r2SCAN + Landauer transport run on hcp Ru (11-21)[1-100] symmetrical tilt grain boundary containing Si, substituting for Ru, 1.19 solute atoms per nm² (remark: this method missed its lab check on pure metals' clean boundaries; may not be converged) finished: solute-induced increase in specific grain boundary resistance = 0.089 fΩ m², ASR (area-specific resistance) = 0.485 fΩ m², average probability of electron reflection = 43.2 %, area-normalized Landauer conductance = 0.8900 ×10¹⁵ S/m²